Calculated properties

Compound & Space group & Method & Reuss-averaged bulk modulus at room temperature (PBEsol) [GPa] \\
\hline
Ga$_2$Nb$_3$ & #127 & PBEsol, Reuss's bound at 300 K & 176.7 \\
Sn$_4$Ni$_8$ScTm$_3$ & #221 & PBEsol, Reuss's bound at 300 K & 125.4 \\
TbOsPO & P4/nmm & PBEsol, Reuss's bound at 300 K & 119 \\
Rh$_8$Eu$_3$B$_6$ & #69 & PBEsol, Reuss's bound at 300 K & 181.4 \\